DFT results

(2 3 1) fault in CsCl-type OsAl whose displacement vector moved from the antiphase value 1/2[1 -1 1] to roughly [0.65 -0.62 0.57] by r2SCAN (remark: it slid to another displacement vector as it relaxed) => largest Voronoi-vertex distance to the nearest nucleus 1.81 Å